DFT results

[HSE06 hybrid DFT] rhombohedral TaW₂B₆ (R-3m, no. 166) (remark: doubtful: it includes the strain energy of another functional's geometry): energy of mixing from TaB2 and WB2 in the P6/mmm structure = -22.79 meV/atom